Computed values

Q: What does GGA-PBEsol give for PtPd3Ni4 [Cm] (spins ferromagnetic)?
A: The electronic density of states near the Fermi level (within about 0.4 eV) is 1.452 states/eV per atom, the degree of spin polarisation around EF is -54.63 % and the maximum site-projected spin moment is 0.844 Bohr magnetons.

Task: estimate the r2SCAN+rVV10 result for Hf5SSe4Te5 [P3m1].
Answer: electronic density of states near the Fermi level (within about 0.4 eV) 0.220 states/eV per atom

Task: estimate the HSE result for ordered Sn1.5Si0.5Pb [P3m1] (in the Sn3Ge2Si lattice).
Answer: electronic density of states near the Fermi level (within about 0.4 eV) 0.098 states/eV per atom

Q: What does LDA give for NpNi2Ge2 [P4/mmm] (remark: doubtful: the result may owe much to the strain of another method's geometry)?
A: The electronic density of states near the Fermi level (within about 0.4 eV) is 1.875 states/eV per atom.

Task: estimate the r²SCAN result for CsLiHgF6 [P312].
Answer: electronic density of states near the Fermi level (within about 0.4 eV) 0.602 states/eV per atom

Q: What does HSE give for SrCaAgMg [Pm]?
A: The electronic density of states near the Fermi level (within about 0.4 eV) is 0.614 states/eV per atom.

Task: estimate the r²SCAN result for Rh6CuNiGa8 [I4/mmm].
Answer: electronic density of states near the Fermi level (within about 0.4 eV) 0.354 states/eV per atom

Q: What does r²SCAN give for UNi6Ge6 [P6/mmm]?
A: The electronic density of states near the Fermi level (within about 0.4 eV) is 0.727 states/eV per atom, the degree of spin polarisation around EF is 20.84 % and the maximum site-projected spin moment is 1.987 Bohr magnetons.